First-principles data

compound & symmetry & system & functional & remark & result \\
\hline
W2PtPd3 & Pmm2, no. 25 & - & SCAN+rVV10 & - & density of states within about 0.2 eV of the Fermi level 0.515 states/eV per atom \\
LaRu2SiAs & I4mm & - & r²SCAN & - & density of states within about 0.2 eV of the Fermi level 0.422 states/eV per atom; Drude plasma energy (mean over directions) 3.949 eV; Drude plasma energy (in the basal plane) 3.162 eV; Drude plasma energy (along c) 5.175 eV; resistivity times mean free path, ρλ (mean over directions) 16.74 10⁻¹⁶ Ω m²; resistivity times mean free path, ρλ (in the basal plane) 24.65 10⁻¹⁶ Ω m² \\
In2Al2NSb3 & R3m, no. 160 & - & PBEsol & - & density of states within about 0.2 eV of the Fermi level 0.212 states/eV per atom \\
Zr3WSi2 & Fmm2, no. 42 & - & HSE06 & - & density of states within about 0.2 eV of the Fermi level 0.496 states/eV per atom; shear modulus (Hill average) 118.6 GPa; Young's modulus (Hill average) 287.3 GPa; Poisson's ratio (Hill average) 0.211; longitudinal speed of sound in a polycrystal 6.338 km/s; transverse speed of sound in a polycrystal 3.835 km/s \\
SrCaMn4Ge4 & Cmmm, no. 65 & - & r²SCAN & - & density of states within about 0.2 eV of the Fermi level 0.345 states/eV per atom; spin polarisation near the Fermi level 27.67 %; largest spin moment on one atom 3.984 μB \\
Ti4ZnInO2 & P-6m2 & - & SOGGA & - & density of states within about 0.2 eV of the Fermi level 0.645 states/eV per atom \\
TiGaB & P-6m2, no. 187 & +1% biaxial strain in the (0001) plane, other dimensions held & LDA & - & density of states within about 0.2 eV of the Fermi level 0.171 states/eV per atom; mean Fermi velocity 3.142 10⁵ m/s; energy relative to the unstrained cell 3.770 meV/atom; mean in-plane stress, positive in tension 4.977 GPa \\
SrMgAgSn2 & I-4m2 & - & WC & - & density of states within about 0.2 eV of the Fermi level 0.229 states/eV per atom \\
TiAg2Zn & I4/mmm & - & r²SCAN & - & density of states within about 0.2 eV of the Fermi level 0.494 states/eV per atom; mean Fermi velocity 4.245 10⁵ m/s; Drude plasma energy (mean over directions) 3.912 eV; Drude plasma energy (in the basal plane) 3.901 eV; Drude plasma energy (along c) 3.936 eV; resistivity times mean free path, ρλ (mean over directions) 15.06 10⁻¹⁶ Ω m² \\
GdSnC & P4/nmm, no. 129 & - & HSE06 & doubtful: it relaxed to a cell whose proportions differ from the given one's by over 8% & density of states within about 0.2 eV of the Fermi level 0.474 states/eV per atom; spin polarisation near the Fermi level -5.03 %; largest spin moment on one atom 6.970 μB \\
YCoAl2 & Cmcm, no. 63 & - & AM05 & - & density of states within about 0.2 eV of the Fermi level 0.760 states/eV per atom \\
YCu2Al3 & P6/mmm, no. 191 & - & HSEsol & - & density of states within about 0.2 eV of the Fermi level 0.215 states/eV per atom \\
VRu3 & Pmm2 & - & OFR2 & - & density of states within about 0.2 eV of the Fermi level 1.007 states/eV per atom; mean Fermi velocity 3.280 10⁵ m/s \\
HfNi2Si2 & I4/mmm, no. 139 & - & r²SCAN & - & density of states within about 0.2 eV of the Fermi level 0.496 states/eV per atom; Drude plasma energy (mean over directions) 5.494 eV; Drude plasma energy (in the basal plane) 4.774 eV; Drude plasma energy (along c) 6.706 eV; resistivity times mean free path, ρλ (mean over directions) 9.701 10⁻¹⁶ Ω m²; resistivity times mean free path, ρλ (in the basal plane) 11.85 10⁻¹⁶ Ω m² \\
CaPdAgGa & R3m, no. 160 & - & PBEsol & - & density of states within about 0.2 eV of the Fermi level 0.485 states/eV per atom; mean Fermi velocity 7.202 10⁵ m/s; shear modulus (Hill average) 24.98 GPa; Young's modulus (Hill average) 65.30 GPa; elastic constant C11 131.1 GPa; elastic constant C12 71.46 GPa \\
Rh2CuSi & P4/mmm & - & rev-vdW-DF2 & - & density of states within about 0.2 eV of the Fermi level 0.413 states/eV per atom; mean Fermi velocity 4.604 10⁵ m/s \\